Computed values

ZnGa2O4 [P4122] by Boltzmann equation in r2SCAN → proportion of κL due to wave-like phonon tunnelling at 300 K (Boltzmann equation, r2SCAN) 3.80 %, κL,max/κL,min at 300 K (r2SCAN, BTE) 1.08, κ_lat along the lowest-conductivity axis (T = 300 K, r²SCAN) 18.0 W/(m·K), r2SCAN BTE mode-averaged phonon linewidth normalized by frequency at 300 K 1.73 %, average κL at 300 K (BTE, r2SCAN) 18.48 W/(m·K) [lab value: ZnGa2O4 (spinel, Fd-3m): thermal conductivity = 22.1 W/(m K) (single crystal, 298 K)]
Mg8Lu2AgLiS12 [P1, triclinic], temperature: 300 by Boltzmann equation in PET-MAD, on a structure that the potential relaxed and DFT didn't → mean LTC at 300 K (phonon Boltzmann equation, machine-learned force field) 1.29 W/(m·K), BTE-calculated κ_latt in the direction of easiest heat flow at 300 K (ML interatomic potential) 1.48 W/(m·K), phonon thermal conductivity κph in the direction where it is lowest, from the Boltzmann equation with an ML potential at 300 K 1.09 W/(m·K), max-to-min anisotropy ratio of the phonon thermal conductivity at 300 K from BTE calculations with a machine-learned force field 1.36, average lattice thermal conductivity without isotope scattering at 300 K from the Boltzmann transport equation with a machine-learned interatomic potential 1.30 W/(m·K), mode-averaged relative phonon linewidth ⟨Γ/ω⟩ (MLFF + BTE, 300 K) 3.70 %
NdN [P63mc, hexagonal] by r²SCAN → maximum thickness-mode coupling k_t² for longitudinal bulk acoustic waves 33.4 %, maximum longitudinal piezoelectric strain coefficient 62.3 pC/N, maximum longitudinal piezoelectric stress coefficient 3.69 C/m2, maximum e31,f 3.45 C/m2, maximum longitudinal piezoelectric voltage coefficient 128.4 mV m/N, maximum energy harvesting figure of merit e31,f²/ε 36.3 GPa
MoCsBr4 [P21/c, monoclinic] by r²SCAN → total magnetic moment per atom 0.00 Bohr magnetons per atom
Sc4N3 [C2/c, monoclinic], spin-orbit: if heavy by r²SCAN → phonon-limited resistivity at 300 K along the most conductive direction (r2SCAN, with any spin-orbit correction) 24.86 μΩ·cm, r2SCAN electrical resistivity anisotropy ratio (max/min, including any SOC correction) 1.51, Ziman resistivity ρe-ph at T = 77 K 1.08 μΩ·cm, phonon-limited TCR at 300 K (r2SCAN, including any SOC correction) 0.493 % per K, r2SCAN Drude scattering time τ of electrons at 300 K, including any SOC correction 20.6 fs, bare plasma frequency from the r2SCAN functional, after any correction for spin-orbit effects 2.90 eV
Sn4GePI [Fdd2, orthorhombic] by r2SCANh → calculated band-gap energy 0.96 eV
Ni4SrO8 [R-3m, rhombohedral], temperature: 300 by Boltzmann equation in PET-MAD, on a structure that the potential relaxed and DFT didn't → mean LTC at 300 K (phonon Boltzmann equation, machine-learned force field) 4.04 W/(m·K), BTE-calculated κ_latt in the direction of easiest heat flow at 300 K (ML interatomic potential) 4.92 W/(m·K), phonon thermal conductivity κph in the direction where it is lowest, from the Boltzmann equation with an ML potential at 300 K 2.27 W/(m·K), max-to-min anisotropy ratio of the phonon thermal conductivity at 300 K from BTE calculations with a machine-learned force field 2.16, average lattice thermal conductivity without isotope scattering at 300 K from the Boltzmann transport equation with a machine-learned interatomic potential 4.06 W/(m·K), mode-averaged relative phonon linewidth ⟨Γ/ω⟩ (MLFF + BTE, 300 K) 4.54 %
PdGe2O6 [P-31m, trigonal], temperature: 300 by r²SCAN → lattice thermal conductivity along the c axis at 300 K (BTE, r2SCAN) 39.59 W/(m·K), κL(isotopically pure)/κL(natural) − 1 (r2SCAN, 300 K) 5.3 %
PbInTeI [R3m] by HSE → calculated smallest valence-to-conduction band separation at the same k-point 0.80 eV, calculated Eg (with SOC) 0.26 eV
Ni2TcMoTa2B4 [Pmm2, orthorhombic] by r²SCAN → electrical resistivity due to phonon scattering at 300 K in the direction of highest conductivity, calculated with r²SCAN 32.74 μΩ·cm, resistivity ratio of the least conductive to the most conductive direction at the r2SCAN level 3.39, phonon contribution to the resistivity at 77 K (Ziman formula, r2SCAN meta-GGA) 4.75 μΩ·cm, temperature coefficient of the phonon-limited resistivity at 300 K in r2SCAN 0.420 % per K, Drude relaxation time at 300 K (r2SCAN) 13.1 fs, unscreened plasma frequency ωp from the r²SCAN functional 2.75 eV
SiO2 [I-43m, cubic] by HSE → calculated band-gap energy 7.49 eV [lab value: SiO2 (quartz, P3121): band gap = 9.0 eV (approximate)]
MgGe [P4/mmm, tetragonal] by GGA-PBEsol → shear modulus 18 GPa, Young modulus 48 GPa
C1b AgMgAs, (110) surface by GGA-PBEsol → surface energy γ 0.66 J/m²
ScHf3S6 [C2/m] by r2SCAN+rVV10 → a-axis plasma energy ħω_p 4.65 eV, b-axis plasma energy ħω_p 4.64 eV, unscreened plasma frequency along c 3.25 eV, free-carrier plasma frequency along the direction where it is highest 4.68 eV
ordered Hg0.5Cd0.5AsP [P41, tetragonal], (100) surface by r²SCAN → surface energy γ 0.56 J/m²
Al9Ga3ZnSc2Si [Pmmm, orthorhombic] by phonons alone in r2SCAN, at 300 K → electronic mean free path ℓ at T = 300 K calculated with r²SCAN 10.1 nm
Nb2O3F3 [I213, cubic] by GGA-PBEsol → shear modulus 62 GPa, Young modulus 159 GPa
ScZr2 [Cmcm] by r²SCAN → E_form -0.01 eV/atom
wurtzite BeTe by evGW0 from r2SCAN → lowest direct quasiparticle bandgap at the evGW₀ level 4.16 eV [lab value: BeTe (F-43m): smallest direct gap = 4.1 eV (298 K)]
Be2CuHf3Ge3 [P-62m, hexagonal] by r²SCAN → total magnetic moment per atom 0.00 Bohr magnetons per atom
GaNiMg2 [P63/mmc, hexagonal], no spin by r²SCAN → cell volume per atom 16.5 Å³/atom
AlRhNb6 [Pm-3, cubic], (110) surface by r²SCAN → electron work function 3.99 eV
α-VNaO2 by r2SCAN+U → E_form -2.35 eV/atom
H3O4N [R3c, rhombohedral] by r2SCAN+rVV10 → total magnetic moment per atom 0.00 Bohr magnetons per atom